Computed values

ordered W₀.₅Mo₀.₅F₃ in R3̄, no. 148 was studied in r2SCAN+U+rVV10, where its bulk modulus B equals 40 GPa.

Within r2SCAN, the barium lanthanum gallium oxide BaLaGa₃O₇ in Cmm2, no. 35 is found to have a bulk modulus B of 105 GPa.

the lead bismuth selenide Pb₂Bi₇Se in R3m, no. 160 was studied in r2SCAN+rVV10, where its bulk modulus B equals 33 GPa.

Within r2SCAN, EuZnGaSi₅As₂ in P3̄m1, no. 164 is found to have a bulk modulus B of 77 GPa.